Computed values

- As1 Ga2 In2 N3 in R3m, Zn substituting for In (4-fold site), 1 in 8: LDA (remark: doubtful: it includes the strain energy of another functional's geometry) energy of substitution -0.14 eV
- (110)-oriented Co1 Ru1 Sc2 surface in Fm$\bar{3}$m, 6.6 Å film: HSE12s (remark: doubtful: it includes the strain energy of another functional's geometry) surface formation energy 2.23 J/m²
- AgBr3 in R-3m, (11-20) surface, 4.2 Å film: HSE06 calculated band gap 2.34 eV
- Fe1 S6 Se9 Zn14 in P1: HSE06 lattice parameter a 6.857 Å, lattice constant b 9.684 Å, c-axis length 10.46 Å
- Bi1 Sb5 Se3 Te6 in P3m1, neutral Se self-interstitial, 45-atom cell: HSE06+D3(BJ) calculated largest energy gap near the Fermi level 0.465 eV, calculated electronic gap between occupied and empty levels 0.465 eV
- As1 F5 O1 Rb2 in I4mm, neutral vacant O site, 36-atom cell, from the pure elements: PBEsol E$_{form}$ 1.63 eV
- C1 Mg1 Sc1 Y2 in P4/mmm, neutral Mg antisite on the Y site, 40-atom cell: WC density of states within about 0.4 eV of the Fermi energy 0.908 states/eV per atom
- Se8 Ta15 Y1 in I4mm: r2SCAN+D3(BJ) density of states within about 0.4 eV of the Fermi energy 0.505 states/eV per atom